Calculated properties

r2SCAN meta-GGA gives a Fe$_{Zr}$ center in monoclinic ZrO$_2$ (P2$_1$/c) (charge state -1, 5 unpaired electrons) a separation between iron and its 5th closest neighboring oxygen atom of 2.20 Å, a k$_{stretch}$(Fe–O) for the 5th nearest O of -0.8 eV/Å², a separation between iron and its 6th closest neighboring oxygen atom of 2.31 Å, a k$_{stretch}$(Fe–O) for the 6th nearest O of -2.3 eV/Å², a separation between iron and its 7th closest neighboring oxygen atom of 2.48 Å and a k$_{stretch}$(Fe–O) for the 7th nearest O of -2.3 eV/Å².
r2SCAN meta-GGA predicts that a Fe$_{i}$ center in α-Al$_2$O$_3$ (R$\bar{3}$c) (charge state +1, 3 unpaired electrons) has a nearest-neighbor Fe–O distance (4 O atoms) of 2.06 Å, a Fe–O bond-stretching force constant (4 nearest O neighbours) of 7.2 eV/Å², a Fe–O distance (5th to 6th nearest O atoms) of 2.08 Å, a k$_{stretch}$(Fe–O) for the 5th–6th nearest O of 7.4 eV/Å², a nearest-neighbor Fe–Al distance (2 Al atoms) of 2.19 Å and a Fe–Al bond-stretching force constant (2 nearest Al neighbours) of 11.0 eV/Å².
r2SCAN meta-GGA gives a Fe$_{i}$ center in monoclinic Ga$_2$O$_3$ (charge state +3, 5 unpaired electrons) a Fe–O distance (5th to 6th nearest O atoms) of 2.30 Å and a k$_{stretch}$(Fe–O) for the 5th–6th nearest O of -0.6 eV/Å².